Relaxed structures from a DFT study of CH2C(CH)N adsorbed on Al/Cu-terminated η2-CuAl(001) (axes b < c < a)

They can include metastable forms and reference structures, such as a clean host or a free molecule. Learned potentials proposed many of the starting structures, and made any amorphous part.

A slab (Al60C3Cu55H3N), relaxed in rev-vdW-DF2 with the first 80 atoms held:
122
Lattice="11.861 0 0 -5.7262 10.3872 0 0 0 27.5" pbc="T T F"
Al 3.222 1.439 6
Cu 5.719 1.651 6.026
Al -0.295 3.516 6
Cu 2.202 3.728 6.026
Al 8.048 5.594 6
Cu -1.315 5.806 6.026
Al 4.531 7.671 6
Cu 7.028 7.883 6.026
Al 1.013 9.749 6
Cu 3.511 9.961 6.026
Al 8.217 1.863 6.053
Al 4.699 3.94 6.053
Al 1.182 6.018 6.053
Al -2.335 8.095 6.053
Al 6.008 10.173 6.053
Cu 1.074 1.818 7.314
Cu 9.417 3.895 7.314
Cu 5.9 5.973 7.314
Cu 2.382 8.05 7.314
Cu -1.135 10.128 7.314
Cu 10.333 1.429 7.399
Cu 6.815 3.507 7.399
Cu 3.298 5.584 7.399
Cu -0.219 7.662 7.399
Cu -3.737 9.739 7.399
Al 5.745 1.694 8.638
Al 2.228 3.772 8.638
Al -1.29 5.849 8.638
Al 7.054 7.926 8.638
Al 3.536 10.004 8.638
Al 2.954 0.985 8.86
Al -0.563 3.063 8.86
Al 7.78 5.14 8.86
Al 4.263 7.217 8.86
Al 0.745 9.295 8.86
Al 0.163 0.276 9.083
Al 8.507 2.353 9.083
Al 4.989 4.431 9.083
Al 1.472 6.508 9.083
Al -2.046 8.586 9.083
Cu 7.436 0.541 10.321
Cu 3.919 2.618 10.321
Cu 0.401 4.696 10.321
Cu -3.116 6.773 10.321
Cu 5.227 8.851 10.321
Cu 4.834 0.152 10.406
Cu 1.317 2.229 10.406
Cu -2.201 4.307 10.406
Cu 6.143 6.384 10.406
Cu 2.625 8.462 10.406
Al 9.552 0.107 11.668
Cu 0.189 0.319 11.694
Al 2.686 0.531 11.72
Al 6.035 2.185 11.668
Cu 8.532 2.397 11.694
Al -0.832 2.608 11.72
Al 2.517 4.262 11.668
Cu 5.015 4.474 11.694
Al 7.512 4.686 11.72
Al -1 6.34 11.668
Cu 1.497 6.551 11.694
Al 3.995 6.763 11.72
Al -4.518 8.417 11.668
Cu -2.02 8.629 11.694
Al 0.477 8.841 11.72
Cu 7.404 0.486 12.982
Cu 3.886 2.564 12.982
Cu 0.369 4.641 12.982
Cu -3.148 6.718 12.982
Cu 5.195 8.796 12.982
Cu 4.802 0.097 13.067
Cu 1.284 2.175 13.067
Cu -2.233 4.252 13.067
Cu 6.111 6.33 13.067
Cu 2.593 8.407 13.067
Al 0.214 0.362 14.305
Al 8.557 2.44 14.305
Al 5.04 4.517 14.305
Al 1.523 6.595 14.305
Al -1.995 8.672 14.305
Al -1.225 5.92 14.526
Al 7.101 7.989 14.527
Al 3.572 10.081 14.517
Al 5.811 1.712 14.562
Al 2.169 3.749 14.686
Al 7.807 5.185 14.749
Al 4.304 7.284 14.713
Al 0.801 9.311 14.738
Al 2.974 1.006 14.764
Al -0.579 3.135 14.755
Cu 4.158 2.967 15.923
Cu 3.25 5.481 15.934
Cu 10.239 1.296 16.065
Cu 6.676 3.398 16.073
Cu -0.305 7.525 16.071
Cu 5.473 9.281 16.131
Cu -3.829 9.594 16.071
Cu 7.679 0.997 16.183
Cu -2.865 7.211 16.186
Cu 0.746 5.129 16.343
Al 0.582 1.008 17.09
Al 8.905 3.077 17.101
Al 1.9 7.225 17.126
Al -1.606 9.389 17.094
Cu -0.443 3.221 17.248
Cu 4.341 7.375 17.199
Cu 0.823 9.483 17.231
Cu 3.011 1.185 17.278
Cu 7.824 5.284 17.259
Al -1.521 5.456 17.284
Al 6.775 7.491 17.268
Al 3.301 9.634 17.286
Al 5.26 5.023 17.474
Al 5.593 1.441 17.574
Al 2.293 3.806 17.881
N 4.086 4.195 18.666
C 2.835 2.259 19.003
C 4.122 2.948 19.171
C 5.369 2.251 19.468
H 2.442 1.602 19.786
H 6.209 2.896 19.758
H 5.251 1.387 20.137

A slab (Al60C3Cu55H3N), relaxed in rev-vdW-DF2 with the first 80 atoms held:
122
Lattice="11.861 0 0 -5.7262 10.3872 0 0 0 27.5" pbc="T T F"
Al 3.222 1.439 6
Cu 5.719 1.651 6.026
Al -0.295 3.516 6
Cu 2.202 3.728 6.026
Al 8.048 5.594 6
Cu -1.315 5.806 6.026
Al 4.531 7.671 6
Cu 7.028 7.883 6.026
Al 1.013 9.749 6
Cu 3.511 9.961 6.026
Al 8.217 1.863 6.053
Al 4.699 3.94 6.053
Al 1.182 6.018 6.053
Al -2.335 8.095 6.053
Al 6.008 10.173 6.053
Cu 1.074 1.818 7.314
Cu 9.417 3.895 7.314
Cu 5.9 5.973 7.314
Cu 2.382 8.05 7.314
Cu -1.135 10.128 7.314
Cu 10.333 1.429 7.399
Cu 6.815 3.507 7.399
Cu 3.298 5.584 7.399
Cu -0.219 7.662 7.399
Cu -3.737 9.739 7.399
Al 5.745 1.694 8.638
Al 2.228 3.772 8.638
Al -1.29 5.849 8.638
Al 7.054 7.926 8.638
Al 3.536 10.004 8.638
Al 2.954 0.985 8.86
Al -0.563 3.063 8.86
Al 7.78 5.14 8.86
Al 4.263 7.217 8.86
Al 0.745 9.295 8.86
Al 0.163 0.276 9.083
Al 8.507 2.353 9.083
Al 4.989 4.431 9.083
Al 1.472 6.508 9.083
Al -2.046 8.586 9.083
Cu 7.436 0.541 10.321
Cu 3.919 2.618 10.321
Cu 0.401 4.696 10.321
Cu -3.116 6.773 10.321
Cu 5.227 8.851 10.321
Cu 4.834 0.152 10.406
Cu 1.317 2.229 10.406
Cu -2.201 4.307 10.406
Cu 6.143 6.384 10.406
Cu 2.625 8.462 10.406
Al 9.552 0.107 11.668
Cu 0.189 0.319 11.694
Al 2.686 0.531 11.72
Al 6.035 2.185 11.668
Cu 8.532 2.397 11.694
Al -0.832 2.608 11.72
Al 2.517 4.262 11.668
Cu 5.015 4.474 11.694
Al 7.512 4.686 11.72
Al -1 6.34 11.668
Cu 1.497 6.551 11.694
Al 3.995 6.763 11.72
Al -4.518 8.417 11.668
Cu -2.02 8.629 11.694
Al 0.477 8.841 11.72
Cu 7.404 0.486 12.982
Cu 3.886 2.564 12.982
Cu 0.369 4.641 12.982
Cu -3.148 6.718 12.982
Cu 5.195 8.796 12.982
Cu 4.802 0.097 13.067
Cu 1.284 2.175 13.067
Cu -2.233 4.252 13.067
Cu 6.111 6.33 13.067
Cu 2.593 8.407 13.067
Al 0.214 0.362 14.305
Al 8.557 2.44 14.305
Al 5.04 4.517 14.305
Al 1.523 6.595 14.305
Al -1.995 8.672 14.305
Al 5.791 1.769 14.506
Al 7.084 7.996 14.523
Al 3.573 10.077 14.536
Al 2.265 3.801 14.569
Al -1.279 5.873 14.612
Al 3.015 1.012 14.748
Al 7.759 5.184 14.708
Al 4.281 7.26 14.728
Al -0.534 3.095 14.775
Al 0.773 9.334 14.751
Cu 6.703 3.368 16.046
Cu 0.633 5.077 16.016
Cu 3.163 5.489 16.045
Cu -3.815 9.603 16.047
Cu 10.238 1.308 16.093
Cu -2.875 7.193 16.125
Cu -0.24 7.479 16.099
Cu 7.679 0.976 16.17
Cu 4.157 3.063 16.186
Cu 5.49 9.314 16.172
Al 0.6 1.028 17.1
Al 8.891 3.099 17.123
Al 5.333 5.136 17.12
Al -1.627 9.257 17.116
Cu 7.769 5.304 17.194
Cu 4.378 7.384 17.203
Cu 0.836 9.416 17.249
Cu 3.03 1.136 17.266
Al 5.494 1.286 17.276
Cu -0.546 3.256 17.325
Al 6.843 7.563 17.301
Al 3.275 9.574 17.267
Al 2.108 3.412 17.518
Al -1.687 5.547 17.585
Al 1.877 7.1 17.605
N 0.765 4.222 18.453
C 0.577 5.417 19.104
C -0.683 6.025 19.142
C 1.772 6.207 19.452
H 2.68 5.627 19.675
H -0.792 6.93 19.75
H 1.587 6.976 20.214

A slab (Al60C3Cu55H3N), relaxed in rev-vdW-DF2 with the first 80 atoms held:
122
Lattice="11.861 0 0 -5.7262 10.3872 0 0 0 27.5" pbc="T T F"
Al 3.222 1.439 6
Cu 5.719 1.651 6.026
Al -0.295 3.516 6
Cu 2.202 3.728 6.026
Al 8.048 5.594 6
Cu -1.315 5.806 6.026
Al 4.531 7.671 6
Cu 7.028 7.883 6.026
Al 1.013 9.749 6
Cu 3.511 9.961 6.026
Al 8.217 1.863 6.053
Al 4.699 3.94 6.053
Al 1.182 6.018 6.053
Al -2.335 8.095 6.053
Al 6.008 10.173 6.053
Cu 1.074 1.818 7.314
Cu 9.417 3.895 7.314
Cu 5.9 5.973 7.314
Cu 2.382 8.05 7.314
Cu -1.135 10.128 7.314
Cu 10.333 1.429 7.399
Cu 6.815 3.507 7.399
Cu 3.298 5.584 7.399
Cu -0.219 7.662 7.399
Cu -3.737 9.739 7.399
Al 5.745 1.694 8.638
Al 2.228 3.772 8.638
Al -1.29 5.849 8.638
Al 7.054 7.926 8.638
Al 3.536 10.004 8.638
Al 2.954 0.985 8.86
Al -0.563 3.063 8.86
Al 7.78 5.14 8.86
Al 4.263 7.217 8.86
Al 0.745 9.295 8.86
Al 0.163 0.276 9.083
Al 8.507 2.353 9.083
Al 4.989 4.431 9.083
Al 1.472 6.508 9.083
Al -2.046 8.586 9.083
Cu 7.436 0.541 10.321
Cu 3.919 2.618 10.321
Cu 0.401 4.696 10.321
Cu -3.116 6.773 10.321
Cu 5.227 8.851 10.321
Cu 4.834 0.152 10.406
Cu 1.317 2.229 10.406
Cu -2.201 4.307 10.406
Cu 6.143 6.384 10.406
Cu 2.625 8.462 10.406
Al 9.552 0.107 11.668
Cu 0.189 0.319 11.694
Al 2.686 0.531 11.72
Al 6.035 2.185 11.668
Cu 8.532 2.397 11.694
Al -0.832 2.608 11.72
Al 2.517 4.262 11.668
Cu 5.015 4.474 11.694
Al 7.512 4.686 11.72
Al -1 6.34 11.668
Cu 1.497 6.551 11.694
Al 3.995 6.763 11.72
Al -4.518 8.417 11.668
Cu -2.02 8.629 11.694
Al 0.477 8.841 11.72
Cu 7.404 0.486 12.982
Cu 3.886 2.564 12.982
Cu 0.369 4.641 12.982
Cu -3.148 6.718 12.982
Cu 5.195 8.796 12.982
Cu 4.802 0.097 13.067
Cu 1.284 2.175 13.067
Cu -2.233 4.252 13.067
Cu 6.111 6.33 13.067
Cu 2.593 8.407 13.067
Al 0.214 0.362 14.305
Al 8.557 2.44 14.305
Al 5.04 4.517 14.305
Al 1.523 6.595 14.305
Al -1.995 8.672 14.305
Al 5.784 1.753 14.522
Al 7.101 8.004 14.518
Al 3.577 10.076 14.534
Al 2.269 3.79 14.563
Al -1.284 5.914 14.557
Al 3.009 1.002 14.739
Al 7.761 5.189 14.724
Al 4.304 7.302 14.738
Al -0.549 3.104 14.834
Al 0.777 9.317 14.765
Cu 0.612 5.039 15.933
Cu 3.227 5.506 15.923
Cu 6.706 3.357 16.047
Cu 10.243 1.286 16.098
Cu -0.204 7.442 16.119
Cu -3.823 9.609 16.068
Cu 7.681 0.941 16.179
Cu 4.144 3.071 16.184
Cu -2.852 7.21 16.177
Cu 5.483 9.285 16.177
Al 8.886 3.054 17.122
Al 5.373 5.141 17.105
Al -1.616 9.257 17.097
Al 0.584 1.01 17.152
Cu 3.041 1.148 17.249
Cu 7.864 5.279 17.208
Cu 4.318 7.355 17.247
Al 5.503 1.294 17.288
Al 6.818 7.524 17.287
Cu 0.832 9.384 17.274
Al 3.271 9.53 17.275
Al -1.513 5.507 17.399
Cu -0.526 3.173 17.473
Al 2.014 3.452 17.458
Al 1.868 6.87 17.85
N 1.86 5.005 18.47
C -0.522 4.647 18.909
C 0.721 5.342 19.137
C 0.839 6.676 19.719
H -1.226 4.626 19.757
H -0.073 7.188 20.038
H 1.688 6.814 20.402

A slab (Al60C3Cu55H3N), relaxed in rev-vdW-DF2 with the first 80 atoms held:
122
Lattice="11.861 0 0 -5.7262 10.3872 0 0 0 27.5" pbc="T T F"
Al 3.222 1.439 6
Cu 5.719 1.651 6.026
Al -0.295 3.516 6
Cu 2.202 3.728 6.026
Al 8.048 5.594 6
Cu -1.315 5.806 6.026
Al 4.531 7.671 6
Cu 7.028 7.883 6.026
Al 1.013 9.749 6
Cu 3.511 9.961 6.026
Al 8.217 1.863 6.053
Al 4.699 3.94 6.053
Al 1.182 6.018 6.053
Al -2.335 8.095 6.053
Al 6.008 10.173 6.053
Cu 1.074 1.818 7.314
Cu 9.417 3.895 7.314
Cu 5.9 5.973 7.314
Cu 2.382 8.05 7.314
Cu -1.135 10.128 7.314
Cu 10.333 1.429 7.399
Cu 6.815 3.507 7.399
Cu 3.298 5.584 7.399
Cu -0.219 7.662 7.399
Cu -3.737 9.739 7.399
Al 5.745 1.694 8.638
Al 2.228 3.772 8.638
Al -1.29 5.849 8.638
Al 7.054 7.926 8.638
Al 3.536 10.004 8.638
Al 2.954 0.985 8.86
Al -0.563 3.063 8.86
Al 7.78 5.14 8.86
Al 4.263 7.217 8.86
Al 0.745 9.295 8.86
Al 0.163 0.276 9.083
Al 8.507 2.353 9.083
Al 4.989 4.431 9.083
Al 1.472 6.508 9.083
Al -2.046 8.586 9.083
Cu 7.436 0.541 10.321
Cu 3.919 2.618 10.321
Cu 0.401 4.696 10.321
Cu -3.116 6.773 10.321
Cu 5.227 8.851 10.321
Cu 4.834 0.152 10.406
Cu 1.317 2.229 10.406
Cu -2.201 4.307 10.406
Cu 6.143 6.384 10.406
Cu 2.625 8.462 10.406
Al 9.552 0.107 11.668
Cu 0.189 0.319 11.694
Al 2.686 0.531 11.72
Al 6.035 2.185 11.668
Cu 8.532 2.397 11.694
Al -0.832 2.608 11.72
Al 2.517 4.262 11.668
Cu 5.015 4.474 11.694
Al 7.512 4.686 11.72
Al -1 6.34 11.668
Cu 1.497 6.551 11.694
Al 3.995 6.763 11.72
Al -4.518 8.417 11.668
Cu -2.02 8.629 11.694
Al 0.477 8.841 11.72
Cu 7.404 0.486 12.982
Cu 3.886 2.564 12.982
Cu 0.369 4.641 12.982
Cu -3.148 6.718 12.982
Cu 5.195 8.796 12.982
Cu 4.802 0.097 13.067
Cu 1.284 2.175 13.067
Cu -2.233 4.252 13.067
Cu 6.111 6.33 13.067
Cu 2.593 8.407 13.067
Al 0.214 0.362 14.305
Al 8.557 2.44 14.305
Al 5.04 4.517 14.305
Al 1.523 6.595 14.305
Al -1.995 8.672 14.305
Al 5.78 1.769 14.528
Al 2.257 3.857 14.501
Al 3.59 10.092 14.516
Al -1.28 5.813 14.641
Al 7.076 7.951 14.592
Al 4.24 7.267 14.721
Al 0.8 9.392 14.717
Al 2.976 1.03 14.75
Al -0.491 3.081 14.752
Al 7.802 5.202 14.824
Cu -0.232 7.576 15.852
Cu 3.171 5.44 16.038
Cu 10.227 1.316 16.084
Cu 6.709 3.368 16.079
Cu -2.883 7.142 16.068
Cu -3.805 9.584 16.057
Cu 7.684 0.997 16.184
Cu 4.144 3.014 16.158
Cu 5.471 9.294 16.175
Cu 0.616 5.178 16.261
Al 0.568 0.971 17.122
Al 8.949 3.193 17.119
Al 5.335 5.147 17.102
Al 1.848 7.216 17.138
Cu 4.32 7.367 17.209
Cu 0.801 9.438 17.212
Cu 3.038 1.052 17.279
Al 5.476 1.249 17.278
Cu -0.483 3.243 17.266
Al 1.986 3.357 17.264
Al 3.284 9.611 17.284
Cu 7.75 5.297 17.364
Al -1.692 9.042 17.371
Al 6.78 7.661 17.496
Al -1.13 5.581 18.03
N -1.941 7.344 18.13
C 7.694 6.736 18.977
C -2.765 6.737 19.099
H 7.128 6.328 19.825
C -1.932 5.867 19.936
H -1.124 6.404 20.453
H -2.438 5.128 20.566

A slab (Al60C3Cu55H3N), relaxed in rev-vdW-DF2 with the first 80 atoms held:
122
Lattice="11.861 0 0 -5.7262 10.3872 0 0 0 27.5" pbc="T T F"
Al 3.222 1.439 6
Cu 5.719 1.651 6.026
Al -0.295 3.516 6
Cu 2.202 3.728 6.026
Al 8.048 5.594 6
Cu -1.315 5.806 6.026
Al 4.531 7.671 6
Cu 7.028 7.883 6.026
Al 1.013 9.749 6
Cu 3.511 9.961 6.026
Al 8.217 1.863 6.053
Al 4.699 3.94 6.053
Al 1.182 6.018 6.053
Al -2.335 8.095 6.053
Al 6.008 10.173 6.053
Cu 1.074 1.818 7.314
Cu 9.417 3.895 7.314
Cu 5.9 5.973 7.314
Cu 2.382 8.05 7.314
Cu -1.135 10.128 7.314
Cu 10.333 1.429 7.399
Cu 6.815 3.507 7.399
Cu 3.298 5.584 7.399
Cu -0.219 7.662 7.399
Cu -3.737 9.739 7.399
Al 5.745 1.694 8.638
Al 2.228 3.772 8.638
Al -1.29 5.849 8.638
Al 7.054 7.926 8.638
Al 3.536 10.004 8.638
Al 2.954 0.985 8.86
Al -0.563 3.063 8.86
Al 7.78 5.14 8.86
Al 4.263 7.217 8.86
Al 0.745 9.295 8.86
Al 0.163 0.276 9.083
Al 8.507 2.353 9.083
Al 4.989 4.431 9.083
Al 1.472 6.508 9.083
Al -2.046 8.586 9.083
Cu 7.436 0.541 10.321
Cu 3.919 2.618 10.321
Cu 0.401 4.696 10.321
Cu -3.116 6.773 10.321
Cu 5.227 8.851 10.321
Cu 4.834 0.152 10.406
Cu 1.317 2.229 10.406
Cu -2.201 4.307 10.406
Cu 6.143 6.384 10.406
Cu 2.625 8.462 10.406
Al 9.552 0.107 11.668
Cu 0.189 0.319 11.694
Al 2.686 0.531 11.72
Al 6.035 2.185 11.668
Cu 8.532 2.397 11.694
Al -0.832 2.608 11.72
Al 2.517 4.262 11.668
Cu 5.015 4.474 11.694
Al 7.512 4.686 11.72
Al -1 6.34 11.668
Cu 1.497 6.551 11.694
Al 3.995 6.763 11.72
Al -4.518 8.417 11.668
Cu -2.02 8.629 11.694
Al 0.477 8.841 11.72
Cu 7.404 0.486 12.982
Cu 3.886 2.564 12.982
Cu 0.369 4.641 12.982
Cu -3.148 6.718 12.982
Cu 5.195 8.796 12.982
Cu 4.802 0.097 13.067
Cu 1.284 2.175 13.067
Cu -2.233 4.252 13.067
Cu 6.111 6.33 13.067
Cu 2.593 8.407 13.067
Al 0.214 0.362 14.305
Al 8.557 2.44 14.305
Al 5.04 4.517 14.305
Al 1.523 6.595 14.305
Al -1.995 8.672 14.305
Al 5.773 1.798 14.518
Al 2.285 3.848 14.501
Al -1.266 5.927 14.505
Al 7.097 8.004 14.516
Al 3.563 10.015 14.563
Al 2.968 1.026 14.747
Al 4.313 7.235 14.747
Al 0.72 9.322 14.701
Al -0.518 3.138 14.785
Al 7.806 5.16 14.775
Cu 10.274 1.309 15.901
Cu 7.64 0.878 15.972
Cu -0.319 7.514 16.043
Cu 3.199 5.437 16.081
Cu -2.896 7.191 16.147
Cu 5.426 9.291 16.146
Cu -3.874 9.614 16.089
Cu 4.165 3.038 16.159
Cu 6.827 3.282 16.203
Cu 0.63 5.115 16.159
Al 5.416 5.113 17.095
Al 1.877 7.237 17.144
Al -1.67 9.275 17.116
Cu 2.992 1.119 17.246
Al 1.901 3.288 17.227
Cu 0.796 9.429 17.192
Al 5.511 1.29 17.289
Cu -0.567 3.206 17.302
Cu 7.878 5.244 17.284
Al -1.542 5.474 17.282
Cu 4.328 7.378 17.252
Al 6.794 7.542 17.276
Al 0.436 0.814 17.537
Al 3.298 9.715 17.527
Al 8.688 2.517 17.827
N 9.187 0.778 18.682
C 10.261 2.81 19.016
C 10.296 1.352 19.188
C 11.519 0.614 19.466
H -1.243 3.479 19.805
H 5.656 9.95 19.753
H 0.366 1.144 20.119
